First-principles data

| formula | case | theory | remark | nearest-neighbour Ca–Te distance, charge state -3 [Å] | Ca dopant offset from the lattice site at q = -3 [Å] |
|---|---|---|---|---|---|
| 2H-molybdenum ditelluride | point defect Ca_{Mo} | DD-RSH-CAM | this charge state isn't settled | 2.92 | 0.06 |